DFT results

Within r2SCAN+rVV10, Fm-3m Al(110) on P21/c Ba3As14(010) is found to have a shortest distance across of 2.53 Å and an interface dipole of -0.210 eV.